1. hafnium(IV) selenide, 2D slab: vdW-DF3-opt1 electron affinity 5.1 eV
2. ordered Mg0.25Zn0.75Se0.75Te0.25 (space group P3m1), (11-20)-oriented surface, thickness t = 4.1 Å: HISS electron affinity 2.8 eV
3. AuInTe2 (space group Pccm), 2D slab, 1L nanosheet: LDA electron affinity 3.6 eV
4. RbCdIrCl6 (space group P312), (11-20)-oriented surface, thickness t = 9.8 Å: r2SCAN+rVV10 electron affinity 5.2 eV
5. CsRbCaCl4 (space group I4mm), (100)-oriented surface, thickness t = 5.3 Å: vdW-DF-C09 electron affinity 0.6 eV
6. ordered Sr0.5Ca0.5O2 (space group C2/m), (010)-oriented surface, thickness t = 4.7 Å: vdW-DF3-opt1 electron affinity 1.7 eV
7. Cd2ZnS2Te (space group Imm2), (010)-oriented surface, thickness t = 4.2 Å: PBEsol electron affinity 3.6 eV
8. silyl rubidium (space group P2_1/m), (010)-oriented surface, thickness t = 13.4 Å: PBEsol electron affinity 1.8 eV
9. ordered YSc0.5Ga0.5N2 (space group C2/m), (010)-oriented surface, thickness t = 8.1 Å: r2SCAN electron affinity 2.4 eV
10. arsenic(III) selenide, 2D slab: HSE06 electron affinity 4.5 eV
11. Ca4FeO5 (space group I4/m), (100)-oriented surface, thickness t = 7.3 Å: r2SCAN electron affinity 1.0 eV
12. Mg2HgZnS4 (space group P3m1), (11-20) surface, 9.9 Å film: HSEsol electron affinity 3.7 eV
13. BaAl2S4 (space group I422), (100) surface, 7.7 Å film: BEEF-vdW electron affinity 3.3 eV
14. Pb2Sn4S3Se3 (space group P-3m1), (10-10) surface, 3.6 Å film: BEEF-vdW electron affinity 4.1 eV
15. BaMoF6 (space group R-3m), (11-20)-oriented surface, thickness t = 3.7 Å: r2SCAN electron affinity 4.6 eV
16. anatase hafnium dioxide, (110)-oriented surface, thickness t = 8.4 Å: r2SCAN electron affinity 2.2 eV; vs experimental value: HfO2 (phase not stated): electron affinity 2.5 eV
17. AgBSe2 (space group I-42d), (110) surface, 8.0 Å film: HSE06 electron affinity 3.4 eV
18. AgCuHgSiS4 (space group I-4), (100) surface, 5.5 Å film: r2SCAN+D3(BJ)-ATM electron affinity 4.7 eV
19. PbB2Se4 (space group I422), (100)-oriented surface, thickness t = 14.8 Å: LDA electron affinity 4.2 eV
20. ordered Mg2Si0.25Sn0.75 (space group Pm-3m), (111)-oriented surface, thickness t = 3.8 Å: r2SCAN electron affinity 2.9 eV
21. SrMn2F6 (space group C2/m), (010)-oriented surface, thickness t = 6.1 Å: PBEsol (remark: not the ground state) electron affinity 2.2 eV
22. Ba2Cu2HfS5 (space group C2/m), (010) surface, 7.8 Å film: vdW-DF-C09 electron affinity 2.6 eV
23. CsZnBr3 (space group C2/m), (001)-oriented surface, thickness t = 17.4 Å: PBEsol electron affinity 2.4 eV
24. SrCuSF (space group P4/nmm), (100)-oriented surface, thickness t = 13.6 Å: r2SCAN+D4 electron affinity 1.7 eV
25. ordered K0.5Na0.5GeAs, slab model of the (11-20) surface, approx. thickness 8 Å, Ag instead of the outermost Na: LDA (remark: doubtful: the cells may differ in a second way, such as a distortion that only some of them made, so their differences needn't come from the stated change) electron affinity 2.9 eV
26. Ag2SiTe3 (space group P2_1/c), (010)-oriented surface, thickness t = 7.3 Å: EV93 electron affinity 4.1 eV
27. GaAlNP (space group Pmc2_1), (110)-oriented surface, thickness t = 12.1 Å: PBEsol electron affinity 4.1 eV
28. FrLiMgTe2 (space group I-4m2), (100) surface, 13.9 Å film: BEEF-vdW electron affinity 3.2 eV
29. MgCd2S3 (space group Cmc2_1), (010)-oriented surface, thickness t = 10.6 Å: optPBE-vdW electron affinity 4.3 eV
30. Sc2CSe (space group R3m), (11-20)-oriented surface, thickness t = 5.6 Å: r2SCAN electron affinity 2.6 eV
31. TaSiC2 (space group Cm), (010)-oriented surface, thickness t = 6.5 Å: HSE06 (remark: doubtful) electron affinity 3.7 eV
32. P4N6O (space group Pnnm), (010) surface, 10.3 Å film: AM05 electron affinity 4.0 eV